Within r²SCAN, SnBeCu2Se4 (I-4) is found to have an energy spacing of the two uppermost valence bands of 0.00 eV.

Pm2PrRb3S6 (C2/m) was studied in r2SCAN+rVV10, where its energy spacing of the two uppermost valence bands equals 0.00 eV.

C16H14N4S2 (Pc) was studied in r2SCAN+rVV10, where its energy spacing of the two uppermost valence bands equals 0.00 eV.

Ba7SiO4(BO3)3Br (P63mc) was studied in r²SCAN, where its energy spacing of the two uppermost valence bands equals 0.00 eV.